{"compound": "IGZO (InGaZnO₄)", "space_group": "P2/m", "system": "Mg_Zn-Zn_Ga pair, cation-ordered cell, M = 1 μB at charge 0, M = 0 μB at charge -1", "method": "DFT-r2SCAN", "remark": "from an extrapolated curve; such values missed their lab check", "ΔE_rel at q = 0, initial geometry q = -1 [eV]": 0.37, "electron–phonon coupling strength (Huang–Rhys factor) in charge state 0, from the geometry of charge state -1": 7.7}
{"compound": "Q³ α-cristobalite SiO₂(101) surface (4.9 SiOH nm⁻²)", "system": "band of the Si-O stretch of OH bonded to Si (mixed with the motion of the slab's own bonds; bend of OH bonded to Hf and Si; 5 modes per cell) at the reacting site after the step O-H* + Hf(OMe)4 → O-Hf(OMe)3* + MeOH, computational cell 1.6 nm² in area", "method": "DFT-PBEsol", "remark": "not checked against measurements; the product may have lower forms", "IR intensity per cell with the field normal to the surface [km/mol]": 250}
{"compound": "ligand dissociation step Ru(acac)(CO)₂(ad) → acac(ad) + Ru(CO)₂(ad) on the (101̄5) facet of Ru", "system": "acac: acetylacetonate", "method": "rev-vdW-DF2", "remark": "the barrier may be too low, as DFT didn't follow the whole path", "breaking Ru-O bond distance at the TS [angstrom]": 2.79, "rigid-slab imaginary frequency at the first-order saddle point, given as a positive number [cm^-1]": 70, "zero-point energy contribution to the forward activation barrier [eV]": -0.02}
{"compound": "monoclinic ZrO2", "space_group": "P21/c", "system": "C on O's site next to Sc on Zr's site, charge 0, spin 1/2, on the O site with 3 Zr at a mean 2.09 Å, about C1 symmetry, nucleus: Sc with 6 O at 2.07 to 2.26 Å and 1 C at 2.30 Å, part of the defect, 2.3 Å from the atom with the most spin", "method": "PBEsol on HSE06 geometries", "remark": "not checked against measurements; this charge is never the stable one", "⁴⁵Sc quadrupolar coupling constant CQ [MHz]": 16.1}
{"compound": "GaN", "system": "technetium replacing gallium, charge +1, spin 1/2, about Cs symmetry, nucleus: Tc with 4 N at 1.92 to 2.01 Å, part of the defect and with the most spin", "method": "DFT-HSE06", "remark": "not checked against measurements", "eQV_zz/h for the technetium-99 nucleus [MHz]": -46.3, "EFG asymmetry parameter η": 0.06}
{"compound": "(0001) surface of AlN with three fluorine atoms for every four outermost aluminum atoms", "system": "Cl atom (bonded to H, and to Al of the surface; donating an H bond to F) of intact adsorbed HCl, surface concentration Γ = 1.00 nm⁻²", "method": "r2SCAN+rVV10", "remark": "the slab has an unscreened polarization field; at best metastable, as a reacted form is lower; a bond of the surface opens", "d_Cl-H [angstrom]": 1.41, "d(Cl–Al_surf) [angstrom]": 2.31, "r(H···F) as hydrogen-bond donor [angstrom]": 1.35, "height along the surface normal, measured from the adsorbate-free slab's topmost heavy atom [angstrom]": 0.5}
{"compound": "α-Al₂O₃(0001) bearing 15.3 bridging OH per nm² (hydroxylated)", "system": "reaction O-H* + GeCl4 → O-GeCl3* + HCl (first ligand exchange), simulation box cross-sectional area: 1.37 nm2", "method": "r2SCAN+rVV10", "remark": "not checked against measurements", "initial-state adsorption energy ΔE_ads (negative if energetically favourable) [eV]": -0.50, "ΔE_rxn (separated reactants → separated products) [eV]": 0.10, "reaction energy from separated reactants to separated products at the most favorable site found [eV]": -0.25}
{"compound": "carbon (C)", "space_group": "Fd3̄m", "system": "Ge_C-O_C pair, Cs geometry, charge q = 0", "method": "DFT-r2SCAN", "average distance between the defect O atom and 2 neighboring C atoms [angstrom]": 1.408, "net spin magnetic moment [Bohr magnetons]": 0}